Simulation summary

## crystalline Mo3VN4 on amorphous ZrO2 with 7 O/nm² between them
r2SCAN results
remark: a learned potential made the glass; this method failed its lab check
effective work function: 4.338 eV

## YPt$_{2}$(100)/K$_{2}$O(111)
r2SCAN+rVV10 results
shortest distance across: 2.08 Å
interface dipole: 3.01 eV

## crystalline Ti3WC4 on amorphous ZrO2 with 2 O/nm² between them
r2SCAN results
remark: a learned potential made the glass; this method failed its lab check
effective work function: 5.081 eV

## RhSi on Si(110), with segregated In
r2SCAN results
interface energy: 1.18 J/m²